{"compound": "AlCrF6", "space_group": "P-31c", "method": "r²SCAN+U", "total magnetic moment per atom [μB/atom]": 0.00}
{"compound": "AgZnF₄", "space_group": "P2₁/c, monoclinic", "method": "r2SCAN", "avg. spin mag. moment per Ag (own + induced) [Bohr magnetons]": 1}
{"compound": "Ti₂Co₂Pd", "space_group": "P4/mbm, tetragonal", "method": "r2SCAN", "ε_2^inter(0.5 eV)": 90, "ε_2^inter(0.75 eV)": 55, "ε_2^inter(1 eV)": 45, "ε_2^inter(1.25 eV)": 36, "ε_2^inter(1.5 eV)": 30, "ε_2^inter(2 eV)": 25}
{"compound": "Ba₃HfF₁₀", "space_group": "Cmcm, orthorhombic", "method": "r2SCAN", "C11 [GPa]": 99.9, "C12 [GPa]": 48.3, "C13 [GPa]": 51.6, "C22 [GPa]": 96.5, "C23 [GPa]": 44.7, "C33 [GPa]": 100}
{"compound": "CaLaMnFeO₆", "space_group": "Pc, monoclinic", "method": "r²SCAN+U shifted to the HSE06 gap", "long-wavelength limit of the optical refractive index n_∞": 2.41, "optical dielectric constant": 5.81, "real part of the complex refractive index at 589 nm": 2.59, "double refraction at long wavelengths": 0.014, "optical birefringence at 589 nm": 0.017, "constringence": 8.8}
{"compound": "Sc₂TaCo₃", "space_group": "Cmmm, orthorhombic", "method": "r2SCAN", "remark": "metallic, and in good metals electrons carry most of the heat", "ratio of bulk modulus to shear modulus": 1.67, "speed of longitudinal sound waves [km s⁻¹]": 5.47, "transverse wave speed c_T [km s⁻¹]": 3.16, "Debye sound velocity v_D [km s⁻¹]": 3.50, "Debye temperature [K]": 422, "minimum lattice thermal conductivity κ_min [W/m-K]": 1.1}
{"compound": "Na₂LiAgCl₄", "space_group": "Imma, orthorhombic", "method": "r2SCAN", "mean net atomic charge of Na from Bader analysis [e]": 0.88, "mean net atomic charge of Li from Bader analysis [e]": 0.93, "mean net atomic charge of Ag from Bader analysis [e]": 0.61, "mean net atomic charge of Cl from Bader analysis [e]": -0.82}
{"compound": "Sr₂RhAu₃In₄", "space_group": "P-4m2, tetragonal", "method": "r2SCAN", "volume [Å3/atom]": 24.2}
{"compound": "C₈H₈Ag₂N₆O₁₁Zn", "space_group": "P-1, triclinic", "method": "r²SCAN+rVV10", "C11 [GPa]": 44.0, "C12 [GPa]": 31.9, "C13 [GPa]": 32.6, "C22 [GPa]": 64.5, "C23 [GPa]": 42.4, "C33 [GPa]": 91.4}
{"compound": "Hf₂Co₂Ni", "space_group": "Immm, orthorhombic", "method": "r2SCAN", "total magnetic moment per atom [μB/atom]": 0.00}
{"compound": "Sc₂TaFe₂", "space_group": "Cmmm, orthorhombic", "method": "r2SCAN", "volume [Å3/atom]": 17.4}
{"compound": "Rb₂K₂HgAs₂", "space_group": "R-3m, rhombohedral", "method": "r²SCAN+rVV10", "conduction-band effective mass parallel to the ab plane [m_e]": 0.32, "m_e* along c [m_e]": 0.22}